crystal & system & method & result \\
\hline
4H-carborundum & complex of a scandium-for-silicon substitution and an oxygen-for-carbon substitution, 4H polytype, charge -1, Cs symmetry, atom: the defect's O, with 2 Si and 1 Sc as neighbours & RPBE at r2SCAN's lattice & Einstein wavenumber ν̃_E in the stiffest direction with the remaining atoms held fixed 754 cm⁻¹ \\
cubic yttrium(III) oxide & complex of a vacancy on the yttrium sublattice and a nitrogen-for-oxygen substitution, charge +2, C1 symmetry, atom: the defect's N, with 2 O and 2 Y as neighbours & DFT (r2SCAN) & Einstein wavenumber ν̃_E in the stiffest direction with the remaining atoms held fixed 1011 cm⁻¹; middle principal Einstein frequency of the atom with the rest of the lattice held fixed 981 cm⁻¹; Einstein wavenumber along the softest principal axis (all other atoms fixed) 198 cm⁻¹ \\
corundum (aluminium oxide) & lithium-for-aluminum substitution, charge -2, C3 symmetry, atom: the defect's Li, with 6 O as neighbours & RPBE at r2SCAN's lattice & Einstein wavenumber ν̃_E in the stiffest direction with the remaining atoms held fixed 523 cm⁻¹ \\